First-principles data

Compound; System; Theory; Remark; Result
InP (F-43m) with Hg on 6.25% of the In sites (1.2×10²¹ cm⁻³); periodic array of neutral dopants, at the undoped r2SCAN+rVV10 lattice, no spin-orbit coupling; LAK on r2SCAN geometries; the same calculation in HSE06 missed its lab check; "rise of the absorption edge 0.270 eV; optical effective mass of the holes 0.572 m_e; unscreened plasma energy 1.72 eV"
As-doped ZnSe (F-43m, 6.25% of Se sites substituted, 1.4×10²¹ cm⁻³); neutral dopants arranged periodically, fixed undoped r2SCAN cell, without spin-orbit interaction; HSE06 on r2SCAN geometries; this method missed its lab check; rise of the absorption edge 0.189 eV
ZnTe (F-43m) with As on 6.25% of the Te sites (1.1×10²¹ cm⁻³); periodic array of neutral dopants, at the undoped r2SCAN+rVV10 lattice, no spin-orbit coupling; LAK on r2SCAN geometries; the same calculation in HSE06 missed its lab check; "rise of the absorption edge 0.334 eV; optical effective mass of the holes 0.552 m_e; unscreened plasma energy 1.67 eV"
In2O3 (cubic, Ia-3) with a substitutional Pb content of 4.8×10²⁰/cm³ (1.56% of In lattice sites); charge-neutral periodic doping, site bonded to 6 oxygen atoms, cell fixed to the undoped r2SCAN lattice, dopant site symmetry 2, no spin-orbit interaction; LAK on r2SCAN geometries; "the same calculation in HSE06 missed its lab check; another form is close in energy, and other methods may prefer it"; "rise of the absorption edge (undoped host with as many electrons in rigid bands) 0.821 eV; optical effective mass (undoped host with as many electrons in rigid bands) 0.335 m_e; unscreened plasma energy (undoped host with as many electrons in rigid bands) 1.40 eV"
N-doped ZnTe (F-43m, 6.25% of Te sites substituted, 1.1×10²¹ cm⁻³); periodic dopant array, charge state q = 0, cell fixed to the undoped r2SCAN+rVV10 lattice, no SOC; LAK on r2SCAN geometries; the same calculation in HSE06 missed its lab check; "rise of the absorption edge (undoped host with as many holes in rigid bands) 0.454 eV; optical effective mass (undoped host with as many holes in rigid bands) 0.548 m_e; unscreened plasma energy (undoped host with as many holes in rigid bands) 1.67 eV"
In2O3 (cubic, Ia-3) with a substitutional Ce content of 9.5×10²⁰/cm³ (3.12% of In lattice sites); charge-neutral periodic doping, site bonded to 6 oxygen atoms, cell fixed to the undoped r2SCAN lattice, dopant site symmetry 2, no spin-orbit interaction; DFT (r2SCAN); "the same calculation in HSE06 missed its lab check; another form is close in energy, and other methods may prefer it; dopant states pin the Fermi level, so the carrier count is an estimate"; "rise of the absorption edge (undoped host with as many electrons in rigid bands) 0.806 eV; optical effective mass (undoped host with as many electrons in rigid bands) 0.322 m_e; unscreened plasma energy (undoped host with as many electrons in rigid bands) 1.36 eV"
Zn2SnO4 (P4122) with Ga on 6.25% of the Zn sites (1.5×10²¹ cm⁻³); periodic array of neutral dopants, site beside 6 O, at the undoped r2SCAN lattice, site symmetry 2, no spin-orbit coupling; LAK on r2SCAN geometries; "the same calculation in HSE06 missed its lab check; another form is close in energy, and other methods may prefer it"; "rise of the absorption edge (undoped host with as many electrons in rigid bands) 1.357 eV; optical effective mass (undoped host with as many electrons in rigid bands) 0.466 m_e; unscreened plasma energy (undoped host with as many electrons in rigid bands) 2.14 eV"
CdTe (F-43m) with Cl on 6.25% of the Te sites (9.0×10²⁰ cm⁻³); periodic array of neutral dopants, at the undoped r2SCAN+rVV10 lattice, no spin-orbit coupling; TASK on r2SCAN geometries; "the same calculation in HSE06 missed its lab check; the sampled k-points may miss some valleys"; "rise of the absorption edge (undoped host with as many electrons in jellium) 1.104 eV; optical effective mass (undoped host with as many electrons in jellium) 0.416 m_e; unscreened plasma energy (undoped host with as many electrons in jellium) 1.73 eV"
Te-site-doped 2H-MoTe2 (P63/mmc) with an atomic ratio I/(Te + I) of 2.08% (5.4×10²⁰ cm⁻³); bulk layered compound, periodic impurities in the neutral charge state, lattice vectors from r2SCAN+rVV10 before doping, SOC off; TASK on r2SCAN+rVV10 geometries; "the same calculation in HSE06 missed its lab check; the sampled k-points may miss some valleys"; "rise of the absorption edge (undoped host with as many electrons in jellium) 0.068 eV; optical effective mass (undoped host with as many electrons in jellium) 0.715 m_e; unscreened plasma energy (undoped host with as many electrons in jellium) 1.02 eV"
Ge-doped GaSb (F-43m, 6.25% of Sb sites substituted, 1.1×10²¹ cm⁻³); periodic dopant array, charge state q = 0, cell fixed to the undoped r2SCAN+rVV10 lattice, no SOC; DFT (r2SCAN); the same calculation in HSE06 missed its lab check; "rise of the absorption edge 0.643 eV; optical effective mass of the holes 0.348 m_e; unscreened plasma energy 2.09 eV"
Zn2SnO4 (P4122):Ti_Zn 12.5%, 3.1×10²¹ cm⁻³; uncharged dopants in a regular array, each next to 6 oxygen atoms, r2SCAN lattice as before doping, SOC ignored; LAK on r2SCAN geometries; "the same calculation in HSE06 missed its lab check; dopant states pin the Fermi level, so the carrier count is an estimate"; "rise of the absorption edge (undoped host with as many electrons in rigid bands) 1.763 eV; optical effective mass (undoped host with as many electrons in rigid bands) 0.549 m_e; unscreened plasma energy (undoped host with as many electrons in rigid bands) 2.57 eV"
GaSb (F-43m) with Mg replacing 1.56% of the Ga atoms (2.7×10²⁰ cm⁻³); periodic dopant array, charge state q = 0, cell fixed to the undoped r2SCAN+rVV10 lattice, no SOC; LAK on r2SCAN geometries; the same calculation in HSE06 missed its lab check; "rise of the absorption edge (undoped host with as many holes in rigid bands) 0.319 eV; optical effective mass (undoped host with as many holes in rigid bands) 0.310 m_e; unscreened plasma energy (undoped host with as many holes in rigid bands) 1.10 eV"
InGaZnO4 (space group R3m) doped with 1.4×10²¹ cm⁻³ Ce on 11.1% of the Zn sites; host crystal with unmixed Ga and Zn layers at its undoped r2SCAN lattice constants, regularly spaced neutral dopants, without spin-orbit effects; LAK on r2SCAN geometries; the same calculation in HSE06 missed its lab check; "rise of the absorption edge (undoped host with as many electrons in rigid bands) 1.323 eV; optical effective mass (undoped host with as many electrons in rigid bands) 0.466 m_e; unscreened plasma energy (undoped host with as many electrons in rigid bands) 2.01 eV"
wurtzite CdS (P63mc) with I on 6.25% of the S sites (1.2×10²¹ cm⁻³); periodic array of neutral dopants, at the undoped r2SCAN+rVV10 lattice, no spin-orbit coupling; HSE06 on r2SCAN geometries; this method missed its lab check; "rise of the absorption edge (undoped host with as many electrons in rigid bands) 1.634 eV; optical effective mass (undoped host with as many electrons in rigid bands) 0.481 m_e; unscreened plasma energy (undoped host with as many electrons in rigid bands) 1.89 eV"
GaN (hexagonal, P63mc) with 6.25% Zr occupancy on the Ga site (2.7×10²¹ cm⁻³); neutral dopants arranged periodically, fixed undoped r2SCAN cell, without spin-orbit interaction; LAK on r2SCAN geometries; "the same calculation in HSE06 missed its lab check; dopant states pin the Fermi level, so the carrier count is an estimate"; "rise of the absorption edge (undoped host with as many electrons in rigid bands) 1.744 eV; optical effective mass (undoped host with as many electrons in rigid bands) 0.517 m_e; unscreened plasma energy (undoped host with as many electrons in rigid bands) 2.13 eV"
GaAs (F-43m) with Hg replacing 3.12% of the Ga atoms (6.9×10²⁰ cm⁻³); neutral dopants arranged periodically, fixed undoped r2SCAN cell, without spin-orbit interaction; TASK on r2SCAN geometries; the same calculation in HSE06 missed its lab check; "rise of the absorption edge 0.262 eV; optical effective mass of the holes 0.409 m_e; unscreened plasma energy 1.52 eV"
ZnTe (F-43m) with Sb on 3.12% of the Te sites (5.6×10²⁰ cm⁻³); periodic array of neutral dopants, at the undoped r2SCAN+rVV10 lattice, no spin-orbit coupling; TASK on r2SCAN geometries; the same calculation in HSE06 missed its lab check; "rise of the absorption edge (undoped host with as many holes in rigid bands) 0.281 eV; optical effective mass (undoped host with as many holes in rigid bands) 0.518 m_e; unscreened plasma energy (undoped host with as many holes in rigid bands) 1.22 eV"
GaN (P63mc) with Ti on 2.78% of the Ga sites (1.2×10²¹ cm⁻³); periodic array of neutral dopants, at the undoped r2SCAN lattice, site symmetry m, no spin-orbit coupling; LAK on r2SCAN geometries; "the same calculation in HSE06 missed its lab check; another form is close in energy, and other methods may prefer it; dopant states pin the Fermi level, so the carrier count is an estimate"; "rise of the absorption edge (undoped host with as many electrons in rigid bands) 0.315 eV; optical effective mass (undoped host with as many electrons in rigid bands) 0.249 m_e; unscreened plasma energy (undoped host with as many electrons in rigid bands) 0.636 eV"
aluminum-doped cubic ZnS (space group F-43m), 3.12% Zn-site substitution, 8.0×10²⁰ cm⁻³; neutral dopants arranged periodically, fixed undoped r2SCAN cell, without spin-orbit interaction; DFT (r2SCAN); "the same calculation in HSE06 missed its lab check; the sampled k-points may miss some valleys"; "rise of the absorption edge (undoped host with as many electrons in jellium) 1.101 eV; optical effective mass (undoped host with as many electrons in jellium) 0.454 m_e; unscreened plasma energy (undoped host with as many electrons in jellium) 1.56 eV"
GaAlAs2 (P-4m2) with Si on 3.12% of the Al sites (3.4×10²⁰ cm⁻³); ordered alloy, periodic array of neutral dopants, at the undoped r2SCAN lattice, no spin-orbit coupling; LAK on r2SCAN geometries; "the same calculation in HSE06 missed its lab check; the sampled k-points may miss some valleys"; "rise of the absorption edge (undoped host with as many electrons in jellium) 0.182 eV; optical effective mass (undoped host with as many electrons in jellium) 0.311 m_e; unscreened plasma energy (undoped host with as many electrons in jellium) 1.23 eV"
GaAlAs2 (P-4m2) with Mg on 3.12% of the Al sites (3.4×10²⁰ cm⁻³); ordered alloy, periodic array of neutral dopants, at the undoped r2SCAN lattice, no spin-orbit coupling; LAK on r2SCAN geometries; the same calculation in HSE06 missed its lab check; "rise of the absorption edge 0.108 eV; optical effective mass of the holes 0.516 m_e; unscreened plasma energy 0.956 eV"
γ-polytype InSe (R3m) where Cd occupies 6.25% of the In sites, dopant density 1.1 × 10²¹ cm⁻³; bulk, neutral dopants in a periodic supercell, site with 3 Se and 1 In neighbors below the layer midplane (along z), pristine r2SCAN+rVV10 lattice constants, 3m site symmetry, SOC neglected; TASK on r2SCAN+rVV10 geometries; "the same calculation in HSE06 missed its lab check; another form is close in energy, and other methods may prefer it"; "rise of the absorption edge (undoped host with as many holes in rigid bands) 0.894 eV; optical effective mass (undoped host with as many holes in rigid bands) 0.694 m_e; unscreened plasma energy (undoped host with as many holes in rigid bands) 1.45 eV"
P-doped ZnSe (F-43m, 6.25% of Se sites substituted, 1.4×10²¹ cm⁻³); neutral dopants arranged periodically, fixed undoped r2SCAN cell, without spin-orbit interaction; LAK on r2SCAN geometries; the same calculation in HSE06 missed its lab check; "rise of the absorption edge (undoped host with as many holes in rigid bands) 0.414 eV; optical effective mass (undoped host with as many holes in rigid bands) 0.741 m_e; unscreened plasma energy (undoped host with as many holes in rigid bands) 1.60 eV"
ZnSe (F-43m) with N on 6.25% of the Se sites (1.4×10²¹ cm⁻³); periodic array of neutral dopants, at the undoped r2SCAN lattice, no spin-orbit coupling; HSE06 on r2SCAN geometries; this method missed its lab check; "rise of the absorption edge 0.156 eV; optical effective mass of the holes 0.732 m_e; unscreened plasma energy 1.61 eV"